low-density a-InGaZnO$_{4}$ (ρ = 5.24 g/cm³), O vacancy (charge +1; the missing O was bonded to 2 Ga and 1 Zn; nearest metals Ga at 1.6 Å, Ga at 1.8 Å, Zn at 2.0 Å, Zn at 3.1 Å and Ga at 3.7 Å) / r2SCAN (remark: not checked against measurements; a learned potential made the glass; this form is never the stable one in HSE06) / square root of the second central moment of the full EPR spectrum due to In, Ga and H hyperfine interactions: 42.3 mT / standard deviation of the full EPR spectrum due to In, Ga and H hyperfine splittings excluding the largest-contributing nucleus: 24.7 mT / participation ratio (PR) of the spin density as a fraction of a roughly 170-atom cell: 0.053